First-principles data

Calculations on an F atom (bonded to Nb; accepting an H bond from O; one of 5 alike) of intact adsorbed NbF5 on hydroxylated α-Al2O3(0001), with 15.3 bridging OH per nm² (coverage 0.73 per nm²) with r2SCAN+rVV10 (remark: a bond of the surface opens) yield a r(F-Nb) of 1.89 Å, a H···A distance as acceptor A in O–H···A of 1.88 Å and a z coordinate relative to the highest non-hydrogen atom of the slab without adsorbate of 2.5 Å.